Q: What does r²SCAN+rVV10 give for InAl11Sb12 (space group Pmn21)?
A: The volume per atom is 30 Å³ per atom.

Task: estimate the DFT-r2SCAN result for a Be2InSi2N5(123) slab (space group C2) (remark: may be polar).
Answer: surface energy σ 2.3 J/m²

Q: What does DFT-r2SCAN give for La5N4H (space group C2/m)?
A: The mass density is 6.74 g/cc, the energy relative to the most stable decomposition products is 3 meV per atom, the cohesive energy of the solid is 5.48 eV/atom and the DOS at EF is 0.32 per eV per atom.

Task: estimate the DFT-r2SCAN result for Mg2S2Cl3 (space group P-1).
Answer: shear modulus 10 GPa and Young modulus 25 GPa